| crystal | system | functional | remark | initial-state In 3d binding-energy shift from the perfect crystal (one atom 3.6 Å from the defect's centre, the highest in value of 3 sorts there) [eV] |
|---|---|---|---|---|
| c-In2O3 | C_{O} defect, charge state +4 | r2SCAN meta-GGA | such values missed their lab check, which had only other elements; metastable, as the same atoms form a lower defect | 1.83 |